DFT results

We ran PBEsol (partly with r2SCAN force constants) + T-matrix and Boltzmann transport on Ca on Si's site in 4H-SiC in P63mc (4H polytype, quasi-cubic (k) Si site, charge +1, 3 unpaired electrons, no free-carrier scattering, 1e20 defects/cm³) (remark: the same calculation in r2SCAN missed its lab check on dopants that give free carriers; the defect's scattering is probably a little low; leaves out scattering by the defect's spin or reorientation; from a small supercell, whose images affect the defect strongly) and found that its mean phonon-defect scattering rate from the force-constant change alone (2 THz) is 1.5 ns⁻¹, its mean phonon-defect scattering rate from the force-constant change alone (3 THz) is 13 ns⁻¹, its mean phonon-defect scattering rate from the force-constant change alone (4 THz) is 190 ns⁻¹, its mean phonon-defect scattering rate from the force-constant change alone (6 THz) is 120 ns⁻¹, its mean phonon-defect scattering rate from the force-constant change alone (8 THz) is 110 ns⁻¹ and its mean phonon-defect scattering rate from the force-constant change alone (12 THz) is 96 ns⁻¹.